Computed values

compound & case & method & remark & d(Cl–Ti_surf) [Å] & height above the topmost non-hydrogen atom of the adsorbate-free surface [Å] \\
\hline
bare C54-TiSi2(001) & Cl atom (bonded to Ti of the surface) of reacted SiMeCl3 (split into CH3Cl2Si (on Si and Ti) and Cl (on Ti)), coverage 0.64 per nm² & r²SCAN+rVV10 & the thin slab distorts; the surface is metastable, as it has a lower form; other products may be lower & 2.30 & 2.4 \\